DFT results

Compound & Case & Functional & Remark & Result \\
\hline
the aqueous equilibrium [Ga(H2O)6]³⁺ + C5HF6O2⁻ ⇌ [Ga(C5HF6O2)(H2O)4]²⁺ + 2 H2O & ligand, in any protonation state: hexafluoroacetylacetonate & r²SCAN-D4/SMD//B3LYP-D4 with no outer waters & the same calculation in ωB97M-V/SMD missed its lab check; the method's mean absolute error on like measurements is 8.8 log units & log10 of the complex formation constant at 25 °C 9.5 \\
aqueous-phase ligand substitution step [Ru(H2O)6]²⁺ + C3H4N2 ⇄ [Ru(C3H4N2)(H2O)5]²⁺ + H2O & ligand, in any protonation state: imidazole & PBE0-D3(BJ)/SMD//B3LYP-D4 with no outer waters & the same calculation in ωB97M-V/SMD missed its lab check; the method's mean absolute error on like measurements is 8.8 log units & log10 of the complex formation constant at 25 °C 11.2 \\
complex formation step C6H5N3 + [Fe(H2O)6]³⁺ ⇌ [Fe(C6H5N3)(H2O)5]³⁺ + H2O in aqueous medium & ligand, in any protonation state: benzotriazole & r²SCAN-D4/SMD//B3LYP-D4 with 12 explicit outer waters & the same calculation in ωB97M-V/SMD missed its lab check; the method's mean absolute error on like measurements is 1.9 log units & log10 of the complex formation constant at 25 °C 0.0 \\
complex formation step NH3 + [Co(NH3)5(H2O)]³⁺ ⇌ [Co(NH3)6]³⁺ + H2O in aqueous medium & - & PBE0-D3(BJ)/SMD//B3LYP-D4 with 12 explicit outer waters & the same calculation in ωB97M-V/SMD missed its lab check; the method's mean absolute error on like measurements is 2.2 log units & log10 of the complex formation constant at 25 °C 6.6 \\
solution-phase equilibrium C4H4O5²⁻ + [Zn(H2O)6]²⁺ ⇌ [Zn(C4H4O5)(H2O)5]⁰ + H2O (solvent: water) & ligand, in any protonation state: L-malate & r²SCAN-D4/SMD//B3LYP-D4 with 12 explicit outer waters & the same calculation in ωB97M-V/SMD missed its lab check; the method's mean absolute error on like measurements is 1.9 log units & log10 of the complex formation constant at 25 °C 7.8 \\
conversion of [VOF2(H2O)3] to [VOF3(H2O)]⁻ in water by uptake of one F⁻ ion and loss of 2 H2O & - & LC-ωPBE-D3(BJ)/SMD//B3LYP-D4 with no outer waters & the same calculation in ωB97M-V/SMD missed its lab check; the method's mean absolute error on like measurements is 8.8 log units & log10 of the complex formation constant at 25 °C 17.5 \\
the aqueous equilibrium [Au(H2O)4]³⁺ + NO3⁻ ⇌ [Au(NO3)(H2O)3]²⁺ + H2O & ligand, in any protonation state: nitrate & r²SCAN-D4/SMD//B3LYP-D4 with no outer waters & the same calculation in ωB97M-V/SMD missed its lab check; the method's mean absolute error on like measurements is 8.8 log units & log10 of the complex formation constant at 25 °C 14.3 \\
solution-phase equilibrium H2P2O7²⁻ + [Ni(H2O)6]²⁺ ⇌ [Ni(H2P2O7)(H2O)5]⁰ + H2O (solvent: water) & ligand, in any protonation state: pyrophosphate & LC-ωPBE-D3(BJ)/SMD//B3LYP-D4 with no outer waters & the same calculation in ωB97M-V/SMD missed its lab check; the method's mean absolute error on like measurements is 8.8 log units & log10 of the complex formation constant at 25 °C 11.9 \\
the aqueous equilibrium [Cr(H2O)6]³⁺ + NH2OH ⇌ [Cr(NH2OH)(H2O)5]³⁺ + H2O & ligand, in any protonation state: hydroxylamine & r²SCAN-D4/SMD//B3LYP-D4 with 12 explicit outer waters & the same calculation in ωB97M-V/SMD missed its lab check; the method's mean absolute error on like measurements is 1.9 log units & log10 of the complex formation constant at 25 °C 5.0 \\
the aqueous equilibrium [In(C2H8N2)(H2O)4]³⁺ + C2H8N2 ⇌ [In(C2H8N2)2(H2O)2]³⁺ + 2 H2O & ligand, in any protonation state: ethylenediamine & ωB97M-V/SMD//B3LYP-D4 with 12 explicit outer waters & this method missed its lab check; the method's mean absolute error on like measurements is 1.8 log units; a structure keeps a stray imaginary mode & log10 of the complex formation constant at 25 °C 11.0; standard molar Gibbs energy of reaction at 25 °C -63.0 kJ mol⁻¹ \\
the aqueous equilibrium [In(C2O4)(H2O)4]⁺ + C2O4²⁻ ⇌ [In(C2O4)2(H2O)2]⁻ + 2 H2O & ligand, in any protonation state: oxalate & PBE0-D3(BJ)/SMD//B3LYP-D4 with no outer waters & the same calculation in ωB97M-V/SMD missed its lab check; the method's mean absolute error on like measurements is 8.8 log units & log10 of the complex formation constant at 25 °C 17.2 \\
aqueous complexation reaction Co(H3SiO4)(H2O)5⁺ + H3SiO4⁻ = Co(H3SiO4)2(H2O)4⁰ + H2O & ligand, in any protonation state: silicate & r²SCAN-D4/SMD//B3LYP-D4 with no outer waters & the same calculation in ωB97M-V/SMD missed its lab check; the method's mean absolute error on like measurements is 8.8 log units & log10 of the complex formation constant at 25 °C 8.9 \\
aqueous-phase ligand exchange [Zn(C2O4)(H2O)4] + C2O4²⁻ → [Zn(C2O4)2(H2O)]²⁻ + 3 H2O & ligand, in any protonation state: oxalate & ωB97M-V/SMD//B3LYP-D4 with 12 explicit outer waters & this method missed its lab check; the method's mean absolute error on like measurements is 1.8 log units & log10 of the complex formation constant at 25 °C 3.6; standard molar Gibbs energy of reaction at 25 °C -20.3 kJ mol⁻¹ \\
[Y(H2O)8]³⁺(aq) + C2O4²⁻(aq) ⇌ [Y(C2O4)(H2O)7]⁺(aq) + H2O & ligand, in any protonation state: oxalate & ωB97M-V/SMD//B3LYP-D4 with 12 explicit outer waters & this method missed its lab check; the method's mean absolute error on like measurements is 1.8 log units & log10 of the complex formation constant at 25 °C 8.7; standard molar Gibbs energy of reaction at 25 °C -49.7 kJ mol⁻¹ \\
anation of aqueous [CeF(H2O)7]²⁺ by F⁻ yielding [CeF2(H2O)6]⁺ + H2O & - & PBE0-D3(BJ)/SMD//B3LYP-D4 with 12 explicit outer waters & the same calculation in ωB97M-V/SMD missed its lab check; the method's mean absolute error on like measurements is 2.2 log units; a structure keeps a stray imaginary mode & log10 of the complex formation constant at 25 °C 4.3 \\
aqueous-phase ligand substitution step [Fe(NH3)2(H2O)4]²⁺ + NH3 ⇄ [Fe(NH3)3(H2O)3]²⁺ + H2O & - & r²SCAN-D4/SMD//B3LYP-D4 with 12 explicit outer waters & the same calculation in ωB97M-V/SMD missed its lab check; the method's mean absolute error on like measurements is 1.9 log units & log10 of the complex formation constant at 25 °C 3.0 \\
complex formation step C2H3N3 + [Fe(H2O)6]³⁺ ⇌ [Fe(C2H3N3)(H2O)5]³⁺ + H2O in aqueous medium & ligand, in any protonation state: 1,2,3-triazole & ωB97M-V/SMD//B3LYP-D4 with 12 explicit outer waters & this method missed its lab check; the method's mean absolute error on like measurements is 1.8 log units & log10 of the complex formation constant at 25 °C -0.9; standard molar Gibbs energy of reaction at 25 °C 5.0 kJ mol⁻¹ \\
reaction [Cu(H2O)4]⁺ + C7H5N2⁻ ⇌ [Cu(C7H6N2)(OH)] + 3 H2O in aqueous solution & ligand, in any protonation state: benzimidazole & ωB97M-V/SMD//B3LYP-D4 with no outer waters & this method missed its lab check; the method's mean absolute error on like measurements is 8.1 log units & log10 of the complex formation constant at 25 °C 16.1; standard molar Gibbs energy of reaction at 25 °C -91.8 kJ mol⁻¹ \\
ligand exchange [Y(H2O)8]³⁺ + F⁻ → [YF(H2O)7]²⁺ + H2O in water & - & LC-ωPBE-D3(BJ)/SMD//B3LYP-D4 with no outer waters & the same calculation in ωB97M-V/SMD missed its lab check; the method's mean absolute error on like measurements is 8.8 log units & log10 of the complex formation constant at 25 °C 17.4 \\
formation of [Cd(C3H4N2)(H2O)5]²⁺ from [Cd(H2O)7]²⁺ and C3H4N2 with release of 2 H2O in aqueous solution & ligand, in any protonation state: pyrazole & ωB97M-V/SMD//B3LYP-D4 with 12 explicit outer waters & this method missed its lab check; the method's mean absolute error on like measurements is 1.8 log units & log10 of the complex formation constant at 25 °C 3.2; standard molar Gibbs energy of reaction at 25 °C -18.1 kJ mol⁻¹ \\
aqueous-phase ligand substitution step [Cu(H2O)6]²⁺ + C3H3NS ⇄ [Cu(C3H3NS)(H2O)5]²⁺ + H2O & ligand, in any protonation state: thiazole & ωB97M-V/SMD//B3LYP-D4 with no outer waters & this method missed its lab check; the method's mean absolute error on like measurements is 8.1 log units & log10 of the complex formation constant at 25 °C 2.8; standard molar Gibbs energy of reaction at 25 °C -16.0 kJ mol⁻¹ \\
the aqueous equilibrium [Co(H2O)6]³⁺ + C3H2O4²⁻ ⇌ [Co(C3H2O4)(H2O)4]⁺ + 2 H2O & ligand, in any protonation state: malonate & PBE0-D3(BJ)/SMD//B3LYP-D4 with no outer waters & the same calculation in ωB97M-V/SMD missed its lab check; the method's mean absolute error on like measurements is 8.8 log units & log10 of the complex formation constant at 25 °C 31.7 \\
solution equilibrium [Al(H2O)6]^3+ + C2H4NO2^- <=> [Al(C2H4NO2)(H2O)4]^2+ + 2 H2O with water as the solvent & ligand, in any protonation state: acetohydroxamate & ωB97M-V/SMD//B3LYP-D4 with 12 explicit outer waters & this method missed its lab check; the method's mean absolute error on like measurements is 1.8 log units & log10 of the complex formation constant at 25 °C 10.3; standard molar Gibbs energy of reaction at 25 °C -58.8 kJ mol⁻¹ \\
complexation equilibrium [Cd(H2O)7]²⁺ + H3SiO4⁻ ⇌ [Cd(H3SiO4)(H2O)5]⁺ + 2 H2O in water & ligand, in any protonation state: silicate & ωB97M-V/C-PCM//B3LYP-D4 with no outer waters & the same calculation in ωB97M-V/SMD missed its lab check & log10 of the complex formation constant at 25 °C 15.1 \\
anation of aqueous [TiCl2(H2O)4]²⁺ by Cl⁻ yielding [TiCl3(H2O)3]⁺ + H2O & - & LC-ωPBE-D3(BJ)/SMD//B3LYP-D4 with no outer waters & the same calculation in ωB97M-V/SMD missed its lab check; the method's mean absolute error on like measurements is 8.8 log units & log10 of the complex formation constant at 25 °C 15.9 \\
the aqueous equilibrium [CrF4(H2O)2]⁻ + F⁻ ⇌ [CrF5(H2O)]²⁻ + H2O & - & ωB97M-V/SMD//B3LYP-D4 with no outer waters & this method missed its lab check; the method's mean absolute error on like measurements is 8.1 log units & log10 of the complex formation constant at 25 °C 9.9; standard molar Gibbs energy of reaction at 25 °C -56.5 kJ mol⁻¹ \\
the aqueous equilibrium [Co(H2O)6]²⁺ + C5H10NO2S⁻ ⇌ [Co(C5H10NO2S)(H2O)3]⁺ + 3 H2O & ligand, in any protonation state: L-methioninate & ωB97M-V/SMD//B3LYP-D4 with 12 explicit outer waters & this method missed its lab check; the method's mean absolute error on like measurements is 1.8 log units & log10 of the complex formation constant at 25 °C 9.6; standard molar Gibbs energy of reaction at 25 °C -54.7 kJ mol⁻¹ \\
the aqueous equilibrium [Cu(CH2N5)(H2O)] + CH2N5⁻ ⇌ [Cu(CH2N5)2]⁻ + H2O & ligand, in any protonation state: 5-aminotetrazolate & DLPNO-CCSD(T)/CBS//B3LYP-D4 plus ωB97M-V/SMD solvation with no outer waters & the same calculation in ωB97M-V/SMD missed its lab check; the method's mean absolute error on like measurements is 9.5 log units & log10 of the complex formation constant at 25 °C 8.1 \\
[Al(H2O)6]³⁺(aq) + C4H4O4²⁻(aq) ⇌ [Al(C4H4O4)(H2O)5]⁺(aq) + H2O & ligand, in any protonation state: succinate & ωB97M-V/SMD//B3LYP-D4 with 12 explicit outer waters plus a DLPNO-CCSD(T) correction found without them & the same calculation in ωB97M-V/SMD missed its lab check; the method's mean absolute error on like measurements is 2.3 log units & log10 of the complex formation constant at 25 °C 5.6 \\
the aqueous equilibrium [Ru(H2O)6]³⁺ + NH2OH ⇌ [Ru(NH2OH)(H2O)5]³⁺ + H2O & ligand, in any protonation state: hydroxylamine & ωB97M-V/SMD//B3LYP-D4 with no outer waters & this method missed its lab check; the method's mean absolute error on like measurements is 8.1 log units & log10 of the complex formation constant at 25 °C 9.9; standard molar Gibbs energy of reaction at 25 °C -56.8 kJ mol⁻¹ \\
complexation equilibrium [Al(C5H7O2)(H2O)4]²⁺ + C5H7O2⁻ ⇌ [Al(C5H7O2)2(H2O)2]⁺ + 2 H2O in water & ligand, in any protonation state: acetylacetonate & ωB97M-V/SMD//B3LYP-D4 with no outer waters & this method missed its lab check; the method's mean absolute error on like measurements is 8.1 log units & log10 of the complex formation constant at 25 °C 20.9; standard molar Gibbs energy of reaction at 25 °C -119.5 kJ mol⁻¹ \\
complex formation step C3H4N2 + [Fe(H2O)6]³⁺ ⇌ [Fe(C3H4N2)(H2O)5]³⁺ + H2O in aqueous medium & ligand, in any protonation state: imidazole & PBE0-D3(BJ)/SMD//B3LYP-D4 with no outer waters & the same calculation in ωB97M-V/SMD missed its lab check; the method's mean absolute error on like measurements is 8.8 log units & log10 of the complex formation constant at 25 °C 6.5 \\